Calculated properties

ordered Mg0.75Cd0.25(10-11) [#194], 14.9 Å thick film / PBE / surface energy: 0.72 J m-2
HfTa2ZrNbC5(010) [#44], 6.8 Å thick film / r²SCAN (remark: doubtful: it includes the strain energy of another functional's geometry) / surface energy: 1.57 J m-2
TlAlPAs(11-20) [#156], 8.2 Å thick film / optB86b-vdW (remark: doubtful: it includes the strain energy of another functional's geometry) / surface energy: 0.51 J m-2
RuIr2NiAl4 [R-3m], (10-10) surface, 6.0 Å film / PBEsol / surface energy: 2.54 J m-2
B2 HfRu [Pm-3m], (110) surface, 6.8 Å film / PET-OMAD-S (machine-learned potential) / surface energy: 2.39 J m-2
hcp Ag [P63/mmc], (0001) surface, 14.1 Å film / MEAM (force field) / surface energy: 0.82 J m-2; vs lab value: Ag (Fm-3m): mean surface energy = 1.14 J/m² (crystal-vapor)
SrCl2 [Pnnm], (100) surface, 6.6 Å film / r2SCAN+D3(BJ)-ATM / surface energy: 0.36 J m-2
wurtzite ZnS [P63mc], (11-20) surface, 7.7 Å film / PBE / surface energy: 0.36 J m-2
galena (lead sulphide), (110) surface, 10.6 Å thick film / rSCAN (remark: doubtful: it includes the strain energy of another functional's geometry) / surface energy: 0.56 J m-2
fcc calcium metal(110), 5.8 Å thick film / PET-OMAD-S (machine-learned potential) / surface energy: 0.49 J m-2
cotunnite-type calcium difluoride(001), 7.0 Å thick film / PBE (remark: doubtful: it includes the strain energy of another functional's geometry) / surface energy: 0.42 J m-2; vs lab value: CaF2 (phase not stated): surface energy = 0.45 J/m² (78 K)
MnP-type nickel monosilicide(001), 11.0 Å thick film / MACE-MPA-0 (machine-learned potential) / surface energy: 1.89 J m-2